Simulation summary

Task: estimate the scalar-relativistic r2SCAN result for an isolated neutral He–As atom pair (energetically lowest electronic state obtained).
Answer: HOMO energy at 1.3 Å -4.89 eV, HOMO energy at 1.4 Å -4.82 eV, HOMO energy at 1.5 Å -4.78 eV, HOMO energy at 1.6 Å -4.75 eV, HOMO energy at 1.8 Å -4.64 eV and HOMO energy at 2 Å -5.24 eV

Q: What does scalar-relativistic r2SCAN give for an isolated neutral As–I atom pair (energetically lowest electronic state obtained)?
A: The HOMO energy at 1.3 Å is -3.77 eV, the HOMO energy at 1.4 Å is -3.89 eV, the HOMO energy at 1.5 Å is -4.02 eV, the HOMO energy at 1.6 Å is -4.17 eV, the HOMO energy at 1.8 Å is -4.51 eV and the HOMO energy at 2 Å is -4.88 eV.

Q: What does scalar-relativistic r2SCAN give for an isolated neutral N–Os atom pair (energetically lowest electronic state obtained)?
A: The HOMO energy at 0.2 Å is -4.25 eV, the HOMO energy at 0.25 Å is -4.24 eV, the HOMO energy at 0.3 Å is -3.97 eV, the HOMO energy at 0.35 Å is -3.59 eV, the HOMO energy at 0.4 Å is -3.38 eV and the HOMO energy at 0.45 Å is -3.26 eV.

Q: What does scalar-relativistic r2SCAN give for an isolated neutral Ne–Au atom pair (energetically lowest electronic state obtained)?
A: The HOMO energy at 0.25 Å is -2.38 eV, the HOMO energy at 0.3 Å is -1.86 eV, the HOMO energy at 0.35 Å is -2.31 eV, the HOMO energy at 0.4 Å is -2.99 eV, the HOMO energy at 0.45 Å is -4.14 eV and the HOMO energy at 0.5 Å is -4.59 eV.

Q: What does scalar-relativistic r2SCAN give for an isolated pair of neutral He and Li atoms (lowest electronic state found)?
A: The HOMO energy at 0.6 Å is -3.28 eV, the HOMO energy at 0.7 Å is -3.11 eV, the HOMO energy at 0.8 Å is -2.99 eV, the HOMO energy at 0.9 Å is -2.90 eV, the HOMO energy at 1 Å is -2.84 eV and the HOMO energy at 1.1 Å is -2.80 eV.

Task: estimate the scalar-relativistic r2SCAN result for an isolated pair of neutral Cd and Ta atoms (lowest electronic state found).
Answer: HOMO energy at 2.6 Å -3.60 eV and HOMO energy at 2.8 Å -3.54 eV

Q: What does scalar-relativistic r2SCAN give for an isolated pair of neutral K and Tc atoms (lowest electronic state found)?
A: The HOMO energy at 0.6 Å is -5.19 eV, the HOMO energy at 0.7 Å is -5.29 eV, the HOMO energy at 0.8 Å is -5.64 eV, the HOMO energy at 0.9 Å is -5.13 eV, the HOMO energy at 1 Å is -4.61 eV and the HOMO energy at 1.1 Å is -5.02 eV.

Q: What does scalar-relativistic r2SCAN give for an isolated pair of neutral Rh and Cd atoms (lowest electronic state found)?
A: The HOMO energy at 2.4 Å is -3.92 eV.

Q: What does scalar-relativistic r2SCAN give for an isolated pair of neutral Si and Os atoms (lowest electronic state found)?
A: The HOMO energy at 1.2 Å is -4.54 eV, the HOMO energy at 1.3 Å is -3.87 eV, the HOMO energy at 1.4 Å is -4.78 eV, the HOMO energy at 1.5 Å is -4.54 eV, the HOMO energy at 1.6 Å is -4.41 eV and the HOMO energy at 1.8 Å is -4.73 eV.

Task: estimate the scalar-relativistic r2SCAN result for an isolated neutral C–P atom pair (energetically lowest electronic state obtained).
Answer: HOMO energy at 0.07 Å -2.78 eV, HOMO energy at 0.1 Å -2.65 eV, HOMO energy at 0.125 Å -2.53 eV, HOMO energy at 0.15 Å -2.53 eV, HOMO energy at 0.2 Å -1.05 eV and HOMO energy at 0.25 Å -1.93 eV

Q: What does scalar-relativistic r2SCAN give for an isolated pair of neutral Li and Hg atoms (lowest electronic state found)?
A: The HOMO energy at 1.5 Å is -2.73 eV, the HOMO energy at 1.6 Å is -2.66 eV, the HOMO energy at 1.8 Å is -2.82 eV, the HOMO energy at 2 Å is -2.88 eV, the HOMO energy at 2.2 Å is -2.94 eV and the HOMO energy at 2.4 Å is -3.01 eV.

Q: What does scalar-relativistic r2SCAN give for an isolated neutral Cl–Ni atom pair (energetically lowest electronic state obtained)?
A: The HOMO energy at 1.1 Å is -5.89 eV, the HOMO energy at 1.2 Å is -5.56 eV, the HOMO energy at 1.3 Å is -5.35 eV, the HOMO energy at 1.4 Å is -5.21 eV, the HOMO energy at 1.5 Å is -5.14 eV and the HOMO energy at 1.6 Å is -5.12 eV.